Simulation summary

## Sn₂Ni₄La (I4/mcm)
r2SCAN+rVV10 results
total magnetic moment per atom: 0.00 μB per atom

## GdSr₂KTe₄ (I4/mmm)
r2SCAN+rVV10 results
total magnetic moment per atom: 0.00 μB per atom

## ordered CsGeI₁.₅Br₁.₅ (R3m)
r2SCAN+rVV10 results
total magnetic moment per atom: 0.00 μB per atom

## Pd₂LuGe (Pnma)
r2SCAN meta-GGA results
total magnetic moment per atom: 0.00 μB per atom

## Ra2OsO5 (P4/mmm)
r2SCAN meta-GGA results
total magnetic moment per atom: 0.00 μB per atom

## CoH2 (Fm-3m)
r2SCAN meta-GGA results
total magnetic moment per atom: 0.00 μB per atom

## Tc₂MnSr₃O₈ (Pmc2₁)
r2SCAN+U results
total magnetic moment per atom: 0.00 μB per atom

## BeAg₂S₂ (Ibam)
r2SCANh results
total magnetic moment per atom: 0.00 μB per atom

## ordered Hf₀.₅Zr₀.₅O₂ (P2₁)
r2SCAN meta-GGA results
total magnetic moment per atom: 0.00 μB per atom

## Li3Ni4F18 (R3)
r2SCAN+U results
remark: the magnetic order is undecided
total magnetic moment per atom: 0.12 μB per atom

## Ni₂BiAgO₅ (Pmc2₁)
r2SCAN meta-GGA results
total magnetic moment per atom: 0.29 μB per atom

## RhTi₈ (R3̄)
DFT (PBE) results
total magnetic moment per atom: 0.00 μB per atom

## WTa₂C (P6₃/mmc)
DFT (PBE) results
total magnetic moment per atom: 0.00 μB per atom

## K2ZnBr4 (P21/m)
DFT (PBE) results
total magnetic moment per atom: 0.00 μB per atom

## MgLi₄P₂ (R3̄m)
r2SCAN meta-GGA results
total magnetic moment per atom: 0.00 μB per atom

## TlAu (P6₃/mmc)
r2SCAN meta-GGA results
total magnetic moment per atom: 0.00 μB per atom